{"compound": "rhombohedral Li1 Na1 Nb1 O6 Ta1", "space_group": "R3, #146", "method": "r2SCAN", "remark": "doubtful: it includes the strain energy of another functional's geometry", "mixing enthalpy with respect to R3 Li2TaNbO6 and R3 Na2TaNbO6 [meV per atom]": 17.64}